optPBE-vdW gives Hf$_{2}$Se$_{4}$SnTe$_{2}$ (#12) an average DOS within approximately ±0.4 eV of the Fermi level of 0.295 states/eV per atom.
DFT-PBEsol gives AlNbV (#74) an average DOS within approximately ±0.4 eV of the Fermi level of 0.875 states/eV per atom.
r2SCAN+rVV10 predicts that BiIn$_{4}$Ni (#123) has an average DOS within approximately ±0.4 eV of the Fermi level of 0.456 states/eV per atom.
DFT-PBEsol gives Mo$_{6}$Nb$_{3}$W (#38) (remark: doubtful: it relaxed to a cell whose proportions differ from the given one's by over 8%) an average DOS within approximately ±0.4 eV of the Fermi level of 0.485 states/eV per atom, an isotropic shear modulus μ (Hill approximation) of 113.5 GPa, an aggregate Young's modulus Y (VRH) of 296.6 GPa, a highest Γ-point phonon frequency of the simulation cell of 264.9 cm-1, a ΔE$_{mix}$ vs. I4/mmm W$_{2}$Mo$_{3}$ and I4/mmm Nb$_{2}$Mo$_{3}$ of -12.99 meV per atom and a polycrystalline Poisson's ratio ν (Hill average) of 0.307.
DFT-r2SCAN gives Al$_{4}$AuCa$_{2}$Pt$_{5}$ (#65) (+1.5% [001] uniaxial strain, lateral dimensions fixed) (remark: doubtful) an average DOS within approximately ±0.4 eV of the Fermi level of 0.295 states/eV per atom and a strain-induced change in total energy of 3.565 meV per atom.
WC predicts that BaCa2LaNi (P4/mmm) has an average DOS within approximately ±0.4 eV of the Fermi level of 1.004 states/eV per atom.
DFT-PBEsol gives Ga2Al3O8 (C2/m) (+2% biaxial strain in the (010) plane, other dimensions held) an average DOS within approximately ±0.4 eV of the Fermi level of 0.414 states/eV per atom, a strain-induced change in total energy of 9.896 meV per atom and a mean in-plane stress (negative in compression) of 7.641 GPa.
DFT (LDA) gives CdPd$_{3}$ (#166) an average DOS within approximately ±0.4 eV of the Fermi level of 0.836 states/eV per atom.
DFT-HSE06 predicts that InMn (#123) has an average DOS within approximately ±0.4 eV of the Fermi level of 0.339 states/eV per atom, a spin polarisation near the Fermi level of -8.43 % and a maximum site-projected spin moment of 4.510 μB.
BLYP predicts that Co4HfNbSi4 (Cmmm) has an average DOS within approximately ±0.4 eV of the Fermi level of 0.643 states/eV per atom and a ΔE$_{mix}$ vs. I4/mmm Co$_{2}$HfSi$_{2}$ and I4/mmm Co$_{2}$NbSi$_{2}$ of 1.099 meV per atom.
DFT-PBEsol gives Al$_{3}$Fe$_{2}$Mn (#65) an average DOS within approximately ±0.4 eV of the Fermi level of 0.777 states/eV per atom and a maximum site-projected spin moment of 2.353 μB.
DFT-HSE06 predicts that Mo$_{2}$Nb$_{3}$Ni$_{3}$Ru$_{3}$W (#2) has an average DOS within approximately ±0.4 eV of the Fermi level of 0.577 states/eV per atom and a ΔE$_{mix}$ vs. Pmmm NbMoRuNi and Pmmm NbWRuNi of -1.722 meV per atom.
DFT-r2SCAN predicts that Mo$_{2}$NbTa$_{3}$W$_{2}$ (#107) has an average DOS within approximately ±0.4 eV of the Fermi level of 0.733 states/eV per atom, a highest Γ-point phonon frequency of the simulation cell of 247.6 cm-1 and a ΔE$_{mix}$ vs. P4/mmm Ta$_{2}$WMo and P4/mmm Nb$_{2}$WMo of -0.452 meV per atom.
DFT-PBEsol gives Ti4Si3GeS4 (I-42m) an average DOS within approximately ±0.4 eV of the Fermi level of 0.267 states/eV per atom, an isotropic shear modulus μ (Hill approximation) of 100.7 GPa, an aggregate Young's modulus Y (VRH) of 244.3 GPa, a c$_{11}$ of 314.4 GPa, a c$_{12}$ of 53.93 GPa and a c$_{13}$ of 65.97 GPa.
DFT-HSE06 gives AlRh (#65) an average DOS within approximately ±0.4 eV of the Fermi level of 0.215 states/eV per atom.
SOGGA predicts that CMoNTa (#157) has an average DOS within approximately ±0.4 eV of the Fermi level of 0.204 states/eV per atom.
DFT (LDA) predicts that MgIn3 (Fmmm) has an average DOS within approximately ±0.4 eV of the Fermi level of 0.396 states/eV per atom.
DFT (LDA) gives C$_{3}$TaV$_{2}$ (#129) (constrained to the TaNb$_{2}$C$_{3}$ lattice) an average DOS within approximately ±0.4 eV of the Fermi level of 0.634 states/eV per atom.
DFT-PBEsol gives YCoRuP2 (F222) an average DOS within approximately ±0.4 eV of the Fermi level of 0.505 states/eV per atom, a highest Γ-point phonon frequency of the simulation cell of 439.5 cm-1 and a ΔE$_{mix}$ vs. I4/mmm YCo$_{2}$P$_{2}$ and I4/mmm YRu$_{2}$P$_{2}$ of 38.44 meV per atom.
DFT-r2SCAN predicts that Al$_{3}$GaV$_{4}$Zr$_{4}$ (#38) has an average DOS within approximately ±0.4 eV of the Fermi level of 0.952 states/eV per atom.
DFT-HSE06 gives AlGa$_{3}$Ge$_{4}$Pt$_{4}$ (#215) ([001] axis strained uniaxially by -1%) an average DOS within approximately ±0.4 eV of the Fermi level of 0.255 states/eV per atom, a strain-induced change in total energy of 0.306 meV per atom and a uniaxial stress (+ tensile, − compressive) of -0.561 GPa.
DFT-HSE06 predicts that CdInMn (#47) (constrained to the MnInAl lattice) has an average DOS within approximately ±0.4 eV of the Fermi level of 0.340 states/eV per atom and a maximum site-projected spin moment of 4.083 μB.
optB88-vdW gives AgCuSb (#129) an average DOS within approximately ±0.4 eV of the Fermi level of 0.328 states/eV per atom.
DFT-r2SCAN gives HfPd5 (P2/m) an average DOS within approximately ±0.4 eV of the Fermi level of 0.472 states/eV per atom and a highest Γ-point phonon frequency of the simulation cell of 212.7 cm-1.
r2SCAN+rVV10 gives AuPdSb (#198) (remark: doubtful) an average DOS within approximately ±0.4 eV of the Fermi level of 0.403 states/eV per atom.
SCAN+rVV10 gives Ca$_{4}$SeSn$_{2}$Te$_{7}$ (#6) (remark: doubtful) an average DOS within approximately ±0.4 eV of the Fermi level of 0.354 states/eV per atom.
AM05 predicts that GaIrMgNi (#119) has an average DOS within approximately ±0.4 eV of the Fermi level of 0.394 states/eV per atom.
DFT-PBEsol gives La2NiIr (Cm) an average DOS within approximately ±0.4 eV of the Fermi level of 1.031 states/eV per atom, a highest Γ-point phonon frequency of the simulation cell of 269.2 cm-1 and a ΔE$_{mix}$ vs. R-3m LaIr and R-3m LaNi of -46.23 meV per atom.
DFT-PBEsol gives CdPb$_{3}$Se$_{6}$Sn$_{2}$ (#38) an average DOS within approximately ±0.4 eV of the Fermi level of 0.079 states/eV per atom.
DFT-HSE06 gives Al$_{8}$Ca$_{3}$La (#156) an average DOS within approximately ±0.4 eV of the Fermi level of 0.426 states/eV per atom.
rSCAN predicts that AgCu$_{2}$Pd$_{3}$ (#164) has an average DOS within approximately ±0.4 eV of the Fermi level of 0.950 states/eV per atom.
HISS gives InLu$_{3}$Ru$_{2}$ (#123) an average DOS within approximately ±0.4 eV of the Fermi level of 0.350 states/eV per atom.